First-principles data

| Formula | Symmetry | Method | Theoretical E_g [eV] |
|---|---|---|---|
| triclinic Mg11Ga18S36 | P1, no. 1 | HSE06 | 3.74 |